First-principles data

Compound; Space group; Case; Functional; Result
Na2Pb2(SO4)3; I213; -; DFT-r2SCAN; "shear modulus of elasticity 20 GPa; E-modulus 52 GPa"
CsCo3PtO8; P63/mmc; -; DFT-r2SCAN; "maximum local moment m_max 0.87 Bohr magnetons; magnetization 0.00 T; absolute spin polarisation at the Fermi level 99 %; energy change from FM to the most stable non-FM ordering -34 meV per magnetic atom"
La2Pd6Si(101); Immm, no. 71; -; DFT-r2SCAN; vacuum work function 3.92 eV
Al2GeSiS6; Cc, no. 9; -; r2SCAN+rVV10; net magnetization 0.00 μB per atom
Cr4BeB4; C2/m, no. 12; -; DFT-r2SCAN; net magnetization 0.00 μB per atom
Zr36Cd15In3N19; P-6m2, no. 187; -; DFT-r2SCAN; "ρ_calc 7.32 g cm⁻³; E_hull (compound itself excluded from the hull) 49 meV/atom; crystal binding energy relative to isolated atoms 5.46 eV atom⁻¹; density of states at the Fermi energy 0.34 per eV per atom"
Zr2WRe3(2-1-13); R-3, no. 148; -; DFT-r2SCAN; E_surf 3.05 J/m^2
VMo; Pm-3m, no. 221; -; DFT-r2SCAN; B_0 239 GPa
L10 PtHg; -; slab: large; DFT-r2SCAN; "E_ads(H) from r2SCAN -0.45 eV; E_ads(S) from r2SCAN -1.18 eV; E_ads(H) − E_ads(S) (r2SCAN) 0.73 eV"
SbO(SO4)F; P21/c, no. 14; -; DFT-HSE06; calculated band gap 3.69 eV
KBaMg2AgAs3; P63mc, no. 186; -; DFT-PBEsol; "ρ_calc 4.33 g cm⁻³; E_hull (compound itself excluded from the hull) 76 meV/atom; density of states at the Fermi energy 0.38 per eV per atom"
AlHf6Ge13O38(AsO4); P-1; -; DFT-HSE06; calculated band gap 5.48 eV
DyAuS2; R-3m, no. 166; -; DFT-r2SCAN; ε_∞ (r2SCAN) 5.61
Ra3Ge2Si2Se; I4cm, no. 108; -; r2SCAN+rVV10; "ρ_calc 6.03 g cm⁻³; E_hull (compound itself excluded from the hull) -13 meV/atom; crystal binding energy relative to isolated atoms 4.12 eV atom⁻¹"
PmCd2F7; I4/m; -; r2SCAN+rVV10; "shear modulus of elasticity 37 GPa; E-modulus 99 GPa"
CuPdO2; Pmmm, no. 47; -; DFT-r2SCAN; B_0 173 GPa